PBE0-D3(BJ)/SMD//B3LYP-D4 predicts that the aqueous reaction H2O2 + Si(SiH3)4 → H2O + Si(SiH3)3(OSiH3) (undissociated molecules at 1 mol/L in pure water, no explicit solvent) (remark: checked against only a few measurements) has a Gibbs energy of reaction at 25 °C of -438.6 kJ/mol.
r2SCAN-D4/SMD//B3LYP-D4 gives the aqueous reaction H2O + Sc(OH)2(OSc(OH)2(H2O))(H2O) → Sc(OH)3(H2O) + Sc(OH)3(H2O) (purely implicit solvation in pure water, undissociated molecules at 1 M) (remark: checked against only a few measurements) a Gibbs energy of reaction at 25 °C of 39.0 kJ/mol.
ωB97M-V/SMD//B3LYP-D4 gives the reaction CH3C(O)OOH + SiF(OH)(SiH3)2 → CH3COOH + SiF(OH)(SiH3)(OSiH3) in aqueous solution (purely implicit solvation in pure water, undissociated molecules at 1 M) (remark: checked against only a few measurements) a Gibbs energy of reaction at 25 °C of -550.8 kJ/mol and an electronic energy of reaction of -557.7 kJ/mol.
DLPNO-CCSD(T)/CBS//B3LYP-D4 plus ωB97M-V/SMD solvation predicts that the aqueous reaction NH3 + SiH2(GeH3)2 → SiH2(NH2)(GeH3) + GeH4 (undissociated molecules at 1 mol/L in pure water, no explicit solvent) (remark: checked against only a few measurements) has a Gibbs energy of reaction at 25 °C of -15.9 kJ/mol.